Computed values

HfSnS2Se2, S-site Cl (ClS) in a sheet, 25% Cl | DFT-PBEsol (remark: doubtful) | work function 5.17 eV
L12 Cu3Pt, (111) surface, 4.3 Å film | DFT (LDA) (remark: doubtful) | density of states within about 0.2 eV of the Fermi level 0.415 states/eV per atom
SnCSi (P3m1), (11-20) surface, 7.3 Å film | DFT-PBEsol | calculated band gap 0.21 eV
ScAl3O6 (R3), O-site N (NO) (site 2 of 2), 8.33% N | DFT-PBEsol | net spin moment of the cell 0.998 μB | largest spin moment on one atom 0.494 μB